HCl (I4mm), at 3 GPa by LDA -> electron effective mass 0.50 m_e
Zn3CdSe4 (Amm2) by PBEsol -> volume 25.1 Å³/atom